DFT results

Calculations on Fe3Ni (P4/mmm, no. 123) with DFT-r2SCAN yield an energy above competing phases of 27 meV/atom, a cohesive energy of 4.69 eV/atom and a states at Fermi level of 0.78 per eV per atom.